First-principles data

sandwich of m-phase HfO₂(010) between molybdenum (110) slabs (oxygen content raised by 5.6 atoms per nm²), O atom (bonded to 3 Hf at 2.09 to 2.16 Å and 1 Ti at 2.32 Å; bonded to the added Ti; 4.3 Å into the monoclinic HfO2(010) from the electrode's outer plane) at Ti on Hf's site (3.2 Å into the monoclinic HfO2(010) from the electrode's outer plane) in a stack; r²SCAN ΔSCF (remark: atoms' shifts narrowly missed their lab check; one small model of the interface); core-level O 1s binding-energy shift (relative to the same atom without the defect) -0.31 eV
atomic P on the Si/Ti-terminated C54-TiSi2(131) surface, a < b < c, areal density 1.4 P nm⁻², lowest-energy site; rev-vdW-DF2; vibrational frequency of P in the fixed host (lowest of three modes) 139 cm⁻¹; vibrational frequency of P in the fixed host (middle of three modes) 205 cm⁻¹; vibrational frequency of P in the fixed host (highest of three modes) 296 cm⁻¹
Rh (space group Fm-3m), Ga randomly substituted for Rh, concentration of 2.9 per 100 host sites; DFT-PBEsol; shortest distance from Ga to the nearest Ga 2.81 Å; shortest distance from Ga to the nearest Rh 2.61 Å; shortest distance from Rh to the nearest Rh 2.63 Å
bare amorphous Al2O3, surface Al atom (bonded to 5 O; 2.4 Å below the adsorbate-free surface's top heavy atom) beside reacted BCl3 (split into BCl2 (on Al and O) and Cl (on Al)), coverage 0.90 per nm²; HSE06 ΔSCF on r²SCAN+rVV10 geometries (remark: its lab check passed, but had no case like this; one small patch, and a learned potential made the glass; other products may be lower); core-level Al 2p3/2 binding-energy shift (relative to the substrate's own line) 0.05 eV
fluorinated β-Ga2O3(010), with 11.6 F per nm², reaction Ga* + 3 F* + CF3COOH(g) → Ga vacancy + GaF2(CF3COO)(g) + HF(g) at a top Ga atom (originally bonded to 3 F and 2 O), 1.37 nm² cell; HSE06-D3(BJ)//r²SCAN+rVV10 (remark: r2SCAN+rVV10 missed its lab check on which materials etch; the surface is metastable, as it has a lower form); overall reaction energy per atom removed 4.04 eV
wurtzite GaN (space group P6₃mc), In–Be defect pair (In_Ga–Be_Ga), charge 0, spin 1/2, about C1 symmetry, nucleus: Ga with 4 N at 1.91 to 1.94 Å, 1.94 Å from the atom with the most spin; hybrid DFT (HSE06); quadrupole coupling eQVzz/h of ⁶⁹Ga 13.0 MHz; field-gradient asymmetry η 0.32; net spin on the atom (in its Voronoi cell) -0.005 electrons; net s spin on the atom (in its PAW sphere) -0.005 electrons; net p spin on the atom (in its PAW sphere) -0.011 electrons; net d spin on the atom (in its PAW sphere) 0.009 electrons
ordered Ga₀.₁₂₅Al₀.₈₇₅N (space group Cm), Sc substituting for Al, ordered alloy, Wyckoff position 2a, neighbors: 4 N, mean distance 1.90 Å, optimal growth conditions for incorporation on this site, element-referenced chemical potentials Sc: -3.06 eV, Al: -1.96 eV; r²SCAN with HSE06 band edges (remark: not checked against measurements); formation energy with Fermi level at valence band top (charge 0) 1.23 eV; formation energy with Fermi level at valence band top (charge -1) 6.82 eV; formation energy with Fermi level in mid gap 1.23 eV
SiH₂I₂ adsorbed on α-cristobalite SiO₂(101) with 4.9 F per nm², molecular adsorbate, areal density 0.61 nm⁻²; r²SCAN+rVV10; deformation energy of the surface 0.01 eV; deformation energy of the adsorbate 0.00 eV; interaction energy of the deformed adsorbate and surface -0.47 eV; nonlocal dispersion term of the adsorption energy -0.31 eV; zero-point energy change on adsorption 0.01 eV; highest harmonic wavenumber of the adsorbate 2276 cm-1
amorphous Ta2O5 with 4.7 OH per nm², Al atom (in AlCl; bonded to Cl, and to 3 O of the surface) of the adsorbed product of the step O-H* + O-AlMeCl* → (O)2AlCl* + CH4 (earlier: AlMe2Cl monomer binds at O-H and loses Me as CH4), coverage 0.79 per nm²; r²SCAN on r²SCAN+rVV10 geometries (remark: one small patch, and a learned potential made the glass; the surface is metastable, as it has a lower form; the product may have lower forms); Bader charge of Al (ground state) 2.45 e; Bader charge of Al (with the core hole, counting its charge) 2.84 e; adsorbate's gain of Bader electrons with the core hole (which overstates the charge transfer) 0.40
AlH(CH₃)₂* + CuI* → AlH(CH₃)₂I* + Cu* over Al/Cu-terminated η2-CuAl(001), axes labelled so that b < c < a; harmonic transition-state theory on RPBE//rev-vdW-DF2; log10 of the forward rate constant in s⁻¹ (200 °C, per site at unit coverages) 2.4; log10 of the forward rate constant in s⁻¹ (300 °C, per site at unit coverages) 4.3; log10 of the forward rate constant in s⁻¹ (400 °C, per site at unit coverages) 5.7; log10 of the backward rate constant in s⁻¹ (300 °C, per site at unit coverages) 6.9
polar orthorhombic HfO₂ (space group Pca2₁), Mg substituting for Hf, overall spin moment 1 μB when the defect charge is +1, 0 μB when it is 0, metastable arrangement when it is 0; hybrid DFT (HSE06) (remark: the same atoms are lower as another defect); transition level above valence band (+1/0) 0.90 eV; transition level below conduction band (+1/0) 5.19 eV
bare Ni(110), recoil ejection of Ni from the surface, kick along the outward normal to the Ni atom, which has 7 Ni-Ni bonds to the surface and is outermost, 0.68 nm² cell at 0 K, one trajectory after a recoil of 5.728 eV; r²SCAN molecular dynamics; force pulling the Ni back (at 13.68 fs) 2.18 eV/Å; force pulling the Ni back (at 25.4 fs) 2.24 eV/Å; force pulling the Ni back (at 41.56 fs) 1.95 eV/Å; force pulling the Ni back (at 60.96 fs) 1.45 eV/Å; force pulling the Ni back (at 80.51 fs) 1.20 eV/Å; force pulling the Ni back (at 109.64 fs) 0.76 eV/Å
Ta₅N₆ (space group P6₃/mcm), Ni substituting for Ta, most favorable crystallographically distinct site; optB86b-vdW on r²SCAN geometries (remark: not checked against measurements); solution energy (against bulk Ni and bulk Ta) 2.22 eV
β-Si₃N₄(0001) with 6.0 × 10¹⁴ OH/cm² and 6.0 × 10¹⁴ NH/cm², etch step (*N)2(*NH)Si(OH) + H2O(g) + H2O(g) → (*N)2Si(OH)2···*NH2 + H2O(g) (H2O adding across the Si-N back bond (to *NH), with a second H2O as the proton's relay), 1.50 nm² surface cell; HSE06-D3(BJ)//r²SCAN+rVV10 (remark: not checked against measurements; the surface is metastable, as it has a lower form); co-adsorption energy of both molecules before reaction (negative if bound) -1.21 eV; reaction energy (from the separated reactants to the separated products) 1.09 eV; reaction energy (from the separated reactants to the separated products, at the best site found) 1.02 eV; reaction energy (from the separated reactants to the adsorbed products, before desorption) 0.55 eV; desorption energy of the gaseous product 0.54 eV
polar orthorhombic (space group No. 29) Hf₀.₅Zr₀.₅O₂ with Ca on 3.12% of cation sites, compensating V_O on 1.56% and uncompensated V_O on 1.56% of O sites, stress-free, one Zr₁₆Hf₁₅CaO₆₂ SQS, monodomain, 1 = long axis, 3 = polarization direction with fluorite as the nonpolar reference; DFT (LDA) (remark: not checked against measurements); piezoelectric constant d33 -2.6 pm/V; piezoelectric constant d31 0.0 pm/V; piezoelectric constant d32 -2.2 pm/V; piezoelectric constant d15 0.3 pm/V; piezoelectric constant d24 10.1 pm/V; piezoelectric constant d33,f of a clamped film (along c) -3.33 pm/V
hexagonal La₂O₃, vacancy–Y defect pair (V_O–Y_La), charge -1, spin 1/2, on the O site with 6 La at a mean 2.73 Å, about C1 symmetry, nucleus: La with 7 O at 2.37 to 2.91 Å, 3.73 Å from the atom with the most spin; r²SCAN on HSE06 geometries (remark: this charge is never the stable one; the defect's images may have set the spin's place); net spin on the atom (in its Voronoi cell) 0.077 electrons